Simulation summary

- pristine Cu(111) against a methylated amorphous SiO2 model of SiOCH bearing 2.8 Si-CH3 and 1.4 OH groups per nm², initial uptake of bis(cyclopentadienyl)cobalt after the inhibitor acetylacetone (enol) (100 Pa; a layer with a one-molecule gap in each cell wherever it stays), P_prec = 10 Pa: transition-state theory on optB88-vdW//r2SCAN+rVV10 (no better than guessing on published processes) (remark: r2SCAN+rVV10 missed its lab check on sticking probabilities; first steps on ideal surfaces, not a film's selectivity; one patch of a glass that a learned potential made; the slab may have a lower form; this approach missed its lab check on selectivity; uptake on Cu(111) is rough) orders of magnitude by which uptake on Cu(111) is faster than on SiOCH at 150 °C 6.9, orders of magnitude by which uptake on Cu(111) is faster than on SiOCH at 250 °C 4.5, orders of magnitude by which uptake on Cu(111) is faster than on SiOCH at 350 °C 3.0
- titanium-doped HfO2 in the polar Pca2_1 phase, Ti on 3.12% of cation sites, stress-free, one Hf31TiO64 SQS, homogeneous ferroelectric reversal, oxygen shifting across the cation planes via the Pbcm phase: r²SCAN (remark: the same calculation in r2SCAN+rVV10 missed its lab check; real films switch at far lower fields) homogeneous-switching coercive field from the path's steepest slope, forward 17.7 MV/cm, theoretical intrinsic coercivity from the steepest slope of the polarization-reversal path, backward 17.7 MV/cm
- alpha-quartz SiO2 (P3221, #154), P-Zr pair (P(Si)–Zr(Si)), net charge +1 e: r²SCAN net atomic charge from Bader analysis for one Si atom 4.3 Å from the center of the defect 3.23 e, net atomic charge from Bader analysis for one Si atom 4.5 Å from the center of the defect 3.24 e, net atomic charge from Bader analysis for one O atom 5.0 Å from the center of the defect -1.62 e
- the gas-phase dissociative electron attachment e⁻ + SiClBr3 → SiBr3 + Cl⁻: CCSD(T)//ωB97X-D3(BJ) (remark: not checked against measurements) thermodynamic threshold (T = 0 K) 0.97 eV
- HfO2 (polar orthorhombic Pca2₁) doped with Mg on 3.12% of the cation sublattice and charge-balanced by vacancies on 1.56% of O sites, in-plane lattice fixed to the polar phase's (001) plane at +3% biaxial strain, most stable orientation of this phase, one Hf31MgO63 special quasirandom structure: r²SCAN (remark: not checked against measurements) shortest edge length of the pseudo-cubic unit cell 4.955 Å, middle pseudocubic lattice parameter 5.178 Å, largest of the three pseudocubic cell lengths 5.396 Å
- AlHBr_ads → AlH_ads + Br_ads on aluminum-terminated Al3Ti(110): rev-vdW-DF2 (remark: this method missed its lab check; the top lies below the separated reactants or products) activation energy from the adsorbed reactant 0.21 eV
- gaseous HfCpCl3, name: trichloro(cyclopentadienyl)hafnium: B2GP-PLYP-D3(BJ)//ωB97X-D3(BJ) (remark: not checked against measurements) vertical ionisation energy (VIE) 9.80 eV, adiabatic IE 9.34 eV, electron affinity at the fixed neutral geometry 0.17 eV, electron affinity (adiabatic) 0.61 eV, vertical electron detachment energy of the anion 1.05 eV
- bare NiAl(110) surface, C atom (in C4F4; bonded to F and 2 C) of reacted hexafluorobutadiene (split into 2 × F (on Al) and C4F4 (on Al and Ni)), adsorbed at an areal density of 1.08/nm²: PBEsol ΔSCF on r2SCAN+rVV10 geometries (remark: its lab check passed, but had no case like this; other products may be lower) C 1s core-electron binding energy (CEBE) from EF on a scale anchored to one measured line 286.12 eV